Computed values

Compound; Symmetry; Method; Remark; ΔE_mix vs. Cmcm YSi and Cmcm LuSi [meV atom⁻¹]
YLuSi2; Pm; BLYP; doubtful: it includes the strain energy of another functional's geometry; 6.360